Computed values

r2SCAN and r2SCAN+rVV10 predicts that BaSrMgP2 in Cmc21 has a frequency of the highest polar LO mode of 350 cm^-1. HSE06 gives tetragonal Li2 O9 S2 V1 in I4cm, No. 108 a high-frequency dielectric constant of 2.53, a n of 1.59, a birefringence of 0.038, a sub-gap reflectivity R of 0.052 and an electronic polarizability volume of 13.7 Å³ per formula unit. r²SCAN predicts that monoclinic Rb₃Co(CN)₆ (rubidium cobalticyanide) in P2₁/c, No. 14 has an ε_s of 5. r²SCAN predicts that half-Heusler ZrPdSn has a peak center of the strongest Raman line of 195 cm^-1, an area % of the strongest Raman peak of 73, a Raman efficiency (strongest line) of 7300 ×10⁻⁹ per cm per sr, a Raman efficiency (total) of 9900 ×10⁻⁹ per cm per sr and a ⟨ε_∞⟩ of 18.29. r2SCAN+U gives rhombohedral Bi1 Fe1 In2 O6 in R3, No. 146 (at T = 300 K) an intragranular κ_lat along the a axis (grain size 100 nm) of 2.7 W/(m K), an intragrain lattice thermal conductivity along b for a grain size of 100 nm of 2.7 W/(m K) and a c-axis κ_ph within one 100 nm crystallite of 2.5 W/(m K). r2SCAN+U+SOC gives conduction electrons in hexagonal Mo3 O8 Zn2 in P6₃mc, No. 186 (remark: The electrons are so heavy that they may hop rather than move in bands, which the calculation assumes) a peak τ-scaled power factor σS²/τ at 300 K of 14 ×10¹⁰ W/(m K² s), a peak τ-scaled power factor σS²/τ at 600 K of 11 ×10¹⁰ W/(m K² s) and a peak τ-scaled power factor σS²/τ at 900 K of 9.9 ×10¹⁰ W/(m K² s). HSE06+SOC gives conduction electrons in tetragonal O2 S1 Sc1 Y1 in P4mm, No. 99 a Seebeck coefficient at 600 K and a carrier concentration of 1e+18 cm⁻³ of -629 μV K⁻¹, a Seebeck coefficient at 600 K and a carrier concentration of 1e+19 cm⁻³ of -432 μV K⁻¹, a Seebeck coefficient at 600 K and a carrier concentration of 1e+20 cm⁻³ of -241 μV K⁻¹ and a Seebeck coefficient at 600 K and a carrier concentration of 1e+21 cm⁻³ of -104 μV K⁻¹. r²SCAN predicts that monoclinic As1 Ca1 O5 Sc1 in C2/c, No. 15 has a dimensionless Fröhlich coupling strength for electrons of 2.51, a conduction-band polaron binding energy of 159 meV, an electron polaron effective mass of 0.85 m₀ and a mean energy of the longitudinal polar phonons of 61 meV. r2SCAN+SOC gives conduction electrons in trigonal Bi1 Ga1 O6 Te1 in P312, No. 149 a Seebeck coefficient at 300 K and a carrier concentration of 1e+18 cm⁻³ of -450 μV K⁻¹, a Seebeck coefficient at 300 K and a carrier concentration of 1e+19 cm⁻³ of -258 μV K⁻¹, a Seebeck coefficient at 300 K and a carrier concentration of 1e+20 cm⁻³ of -112 μV K⁻¹ and a Seebeck coefficient at 300 K and a carrier concentration of 1e+21 cm⁻³ of -36 μV K⁻¹. r²SCAN gives cubic O1 Ti3 Zn3 in Fd-3m, No. 227 a superconducting gap Δ of 0.51 meV, a relative variation of the superconducting energy gap Δ of 16 %, a λ_L of 120 nm, a ξ of 45 nm, a renormalized Sommerfeld coefficient γ_0(1 + λ_ep) of 20 mJ/(K² mol of formula units) and a density of states at the Fermi level for both spins of 0.76 per eV per atom. r²SCAN predicts that rhombohedral CdCN₂ (cadmium carbodiimide) in R-3m, No. 166 has a high-frequency dielectric constant of 4.14, an ionic contribution to the dielectric constant of 6.92, a n of 2.03, a birefringence of 0.647, a sub-gap reflectivity R of 0.116 and an electronic polarizability volume of 6.45 Å³ per formula unit. r2SCAN+rVV10 and r2SCAN predicts that monoclinic Sn₂P₂Se₆ (tin hexaselenohypodiphosphate) in Pc, No. 7 (remark: signs depend on the cell's orientation) has a piezoelectric stress coefficient e31 of 0.44 C/m2, a piezoelectric stress coefficient e32 of 0.57 C/m2, a piezoelectric stress coefficient e33 of 1.27 C/m2 and a piezoelectric stress coefficient e35 of 0.03 C/m2.